Computed values

HfZrTiNi2Pd2As4 [Pm] was studied in DFT-r2SCAN, where its quadrupole coupling size (Zr) equals 17.8 MHz, its highest NQR line (Zr) equals 5.29 MHz, its field gradient Vzz (Ti) equals 3.17 ×10²¹ V/m², its field gradient's asymmetry (Ti) equals 0.72, its quadrupole coupling size (Ti) equals 18.9 MHz and its highest NQR line (Ti) equals 3.84 MHz.

Li2GaH5 [I4_1/amd] was studied in r²SCAN + SOC, where its r2SCAN gap with the coupling equals 4.00 eV.

Sr2GeSe2S2 [P2_1/m] was studied in r²SCAN+rVV10, where its elastic constant (C46) equals -3.0 GPa.

Cs2InBi2 [C2/m] was studied in r²SCAN+rVV10, where its states at the Fermi level equals 0.30 per eV per atom.

Within r²SCAN+U, Y2V2O7 [Fd-3m] is found to have an effective density of valence states at 300 K of 1.9e+21 per cm³, a distance to the next valence band of its spin of 0.00 eV and a distance to the valence top of the other spin of 1.31 eV.

Nb5Ga2Sn [Fmmm] was studied in DFT-r2SCAN, where its states at Fermi level with spin-orbit coupling equals 0.66 per eV per atom.

Within DFT-r2SCAN, La2Ir5B4 [Fmmm] is found to have a permittivity at 633 nm (ε1) of 9.0 and a permittivity at 633 nm (ε2) of 24.

RbUPuO6 [C2/m] was studied in r²SCAN+U, where its nearest neighbours (U–O) equals 2.02 Å, its nearest neighbours (Pu–O) equals 2.09 Å and its nearest neighbours (Rb–O) equals 3.10 Å.

Within DFT-r2SCAN, ThCN [C2/m] is found to have a volume of 17 Å³ per atom.

Within DFT-r2SCAN, La2Pd4Zn3Ge [P-4m2] is found to have a wavelength (dip in reflectance) of 420 nm and a reflectance (dip in reflectance) of 40 %.

Within r²SCAN+U, VSb3(PO4)4 [Pm] is found to have a calculated band gap of 1.4 eV.

KLiRhF5 [C2/c] was studied in DFT-r2SCAN, where its hole mass (along c) equals 1.6 m_e.